Calculated properties

1. Pt3PdSi2 (space group C222), As substituting for Si, 25% As: DFT (PBE) density of states within about 0.4 eV of the Fermi energy 0.313 states/eV per atom
2. TiNiSi4 (space group R-3m), neutral Ti-on-Si antisite (7-fold site), 24-atom cell: LAK density of states within about 0.4 eV of the Fermi energy 0.486 states/eV per atom
3. orthorhombic LiBSTe (space group Pmm2): DFT (PBEsol) (remark: doubtful: the k-mesh, or the interpolation on it, may be too coarse) density of states within about 0.4 eV of the Fermi energy 0.194 states/eV per atom
4. orthorhombic VTiSi2 (space group Cmmm), Y replacing vanadium (Y_V), 1 in every 8 substituted: DFT (PBEsol) density of states within about 0.4 eV of the Fermi energy 0.716 states/eV per atom
5. monoclinic Zr6CN5 (space group P2/m), neutral vacancy on the Zr sublattice (V_Zr) (site 1 of 4), 24-atom supercell: DFT (PBEsol) density of states within about 0.4 eV of the Fermi energy 0.235 states/eV per atom
6. cubic NbCu2 (space group Fd-3m): DFT (PBEsol) density of states within about 0.4 eV of the Fermi energy 1.288 states/eV per atom
7. orthorhombic ordered Sn0.25Ge0.75 (space group Pmn21), B replacing Ge (B_Ge) (next to 4 Ge), doped with 16.7% boron: DFT (PBE) density of states within about 0.4 eV of the Fermi energy 0.226 states/eV per atom
8. trigonal ordered Hf0.5Ti0.5Se2 (space group P-3m1), Bi replacing Se (Bi_Se) (next to 3 Ti), 1 in every 16 substituted: DFT-LDA (remark: doubtful: the average over energy may be far from the value at the Fermi level itself, and can even change the other way) density of states within about 0.4 eV of the Fermi energy 0.367 states/eV per atom
9. rhombohedral Si5CGe4 (space group R3m): DFT (r2SCAN) density of states within about 0.4 eV of the Fermi energy 0.068 states/eV per atom
10. L12 Pt3Ga (space group Pm-3m): revTPSS density of states within about 0.4 eV of the Fermi energy 0.597 states/eV per atom
11. Nb2WMoS8 (space group Pmm2): DFT (r2SCAN) density of states within about 0.4 eV of the Fermi energy 0.401 states/eV per atom
12. monoclinic SbOBr3 (space group C2/m), neutral Sb interstitial (Sb_i), 30-atom supercell: rVV10 (remark: doubtful: the average over energy may be far from the value at the Fermi level itself, and can even change the other way) density of states within about 0.4 eV of the Fermi energy 0.310 states/eV per atom
13. CsCl-type ScRu: rSCAN (remark: doubtful) density of states within about 0.4 eV of the Fermi energy 0.774 states/eV per atom
14. hexagonal NbSiC2 (space group P63mc), Al replacing Si (Al_Si), 1 in every 8 substituted: DFT (PBE) density of states within about 0.4 eV of the Fermi energy 0.378 states/eV per atom
15. monoclinic WTi3Si3Ge (space group Pm): DFT (r2SCAN) density of states within about 0.4 eV of the Fermi energy 0.510 states/eV per atom
16. hexagonal Ti2AlN (space group P63/mmc), neutral vacancy on the Ti sublattice (V_Ti), 32-atom supercell: DFT (r2SCAN) density of states within about 0.4 eV of the Fermi energy 0.409 states/eV per atom
17. PbP6 (space group P-1): DFT (PBEsol) density of states within about 0.4 eV of the Fermi energy 0.347 states/eV per atom
18. trigonal ZrTa5C6 (space group P-3m1), neutral vacancy on the Ta sublattice (V_Ta) (site 1 of 3), 36-atom supercell: DFT (r2SCAN) density of states within about 0.4 eV of the Fermi energy 0.258 states/eV per atom
19. L10 NiFe, Al replacing Fe (Al_Fe), 1 in every 16 substituted: DFT (PBEsol) density of states within about 0.4 eV of the Fermi energy 0.783 states/eV per atom, spin polarisation in the vicinity of the Fermi level -30.78 %, total magnetic moment per cell 47.57 μ_B, maximum spin magnetic moment on a single atom 2.562 μ_B
20. rhombohedral ordered Sr0.5Ca0.5ZrAl4 (space group R3m): DFT (r2SCAN) density of states within about 0.4 eV of the Fermi energy 0.439 states/eV per atom
21. hexagonal NbCrAlC (space group P63mc), Cl replacing C (Cl_C), 1 in every 8 substituted: DFT (PBE) density of states within about 0.4 eV of the Fermi energy 0.599 states/eV per atom
22. cubic Fe3Ag (space group Pm-3m), neutral Fe on the Ag site (Fe_Ag), 32-atom supercell: AM05 density of states within about 0.4 eV of the Fermi energy 1.018 states/eV per atom, spin polarisation in the vicinity of the Fermi level -56.73 %, total magnetic moment per cell 64.53 μ_B, maximum spin magnetic moment on a single atom 2.564 μ_B
23. trigonal ordered Sn0.5Ge0.5 (space group P3m1), As replacing Ge (As_Ge) (site 2 of 3), 1 in every 12 substituted: DFT (PBEsol) density of states within about 0.4 eV of the Fermi energy 0.201 states/eV per atom
24. Ge3Si3C2 (space group Pmm2), B substituting for Ge (site 5 of 6), 8.33% B: GFN1-xTB (tight binding) density of states within about 0.4 eV of the Fermi energy 0.132 states/eV per atom
25. Nb2Co2NiPtSi4 (space group C222): DFT (PBE) density of states within about 0.4 eV of the Fermi energy 0.612 states/eV per atom, spin polarisation in the vicinity of the Fermi level 1.34 %, maximum spin magnetic moment on a single atom 0.161 μ_B
26. Hf4Ti3N7 (space group R-3m): DFT (r2SCAN) density of states within about 0.4 eV of the Fermi energy 0.346 states/eV per atom
27. rhombohedral CdAg (space group R-3m): r2SCAN+rVV10 density of states within about 0.4 eV of the Fermi energy 0.254 states/eV per atom
28. rhombohedral In2NAs (space group R3m), O replacing N (O_N), biaxially strained by -2% in the ordered crystal's own (0001) plane, 1 out of 7: PBE+D3(BJ) density of states within about 0.4 eV of the Fermi energy 0.248 states/eV per atom
29. orthorhombic Ta2NbRu9 (space group Cmmm), Pt replacing Ru (Pt_Ru) (site 2 of 4), doped with 11.1% platinum: DFT (PBEsol) density of states within about 0.4 eV of the Fermi energy 0.956 states/eV per atom
30. monoclinic Sr3Zn4Sb4 (space group C2/m), neutral vacancy on the Sr sublattice (V_Sr) (17-fold site), 33-atom supercell: DFT (PBEsol) density of states within about 0.4 eV of the Fermi energy 0.337 states/eV per atom
31. orthorhombic KHg2 (space group Imma), neutral vacancy on the Hg sublattice (V_Hg), 24-atom supercell: DFT (PBEsol) density of states within about 0.4 eV of the Fermi energy 0.447 states/eV per atom
32. B1 scandium arsenide, neutral vacancy on the Sc sublattice (V_Sc), 32-atom supercell: DFT (r2SCAN) density of states within about 0.4 eV of the Fermi energy 0.219 states/eV per atom